Calculated properties

compound & symmetry & functional & heat of formation [eV/atom] \\
\hline
Ir$_{2}$SbAsTe$_{2}$ & P2$_{1}$ & r2SCAN & -0.47 \\
Ba$_{4}$Mn$_{2}$Fe$_{2}$O$_{9}$ & C2 & r2SCAN & -2.34 \\